First-principles data

According to r2SCAN + T-matrix and Boltzmann transport, substitutional La in cubic diamond (C) (1 × 10²⁰ cm⁻³ neutral defects, each with 1 unpaired spin) (remark: this method missed its lab check; leaves out scattering by the defect's spin or reorientation; rough, as its electronic state depends on the k-points; the force constants are rough) has a lattice thermal conductivity κL at 200 K of 469 W m-1 K-1, a lattice thermal conductivity κL at 400 K of 344 W m-1 K-1 and a lattice thermal conductivity κL at 600 K of 322 W m-1 K-1.